Calculations on intact adsorbed HNMe2 on clean surface of InGaZnO4 in the amorphous phase (surface coverage 0.86 nm⁻²) with r2SCAN on r2SCAN+rVV10 geometries (remark: one small patch, and a learned potential made the glass) yield an adsorption-induced vacuum level shift ΔE_vac (relative to the surface without adsorbate) of -0.94 eV.

Calculations on intact adsorbed imidazole on amorphous SiO2 surface at a coverage of 4.1 Si-CH3 groups per nm² (surface coverage 0.69 nm⁻²) with r2SCAN on r2SCAN+rVV10 geometries (remark: one small patch, and a learned potential made the glass) yield an adsorption-induced vacuum level shift ΔE_vac (relative to the surface without adsorbate) of 0.26 eV.